When Cu2Hg2AsI3 in P-4m2, no. 115 (temperature: 600) is calculated with PET-OMat, anharmonic (SCPH), on a structure that the potential relaxed and DFT didn't, the MLIP-based SCPH lowest static phonon frequency of the superlattice at 600 K is 3 cm⁻¹, the static frequency of the softest cell-doubling mode at 600 K (SCPH, machine-learned potential) is 3 cm⁻¹, the static SCPH frequency of the lowest zone-center optical mode at 600 K using an MLIP is 20 cm⁻¹, the static frequency of the lowest-lying zone-centre optic mode, provided it is polar, at 600 K by SCPH with a machine-learning interatomic potential is 20 cm⁻¹, the anharmonicity score σ^A with quantum zero-point fluctuations at 600 K from SCPH using an MLIP is 0.58 and the volume at 600 K from SCPH with a machine-learned potential is 33.06 Å^3/atom.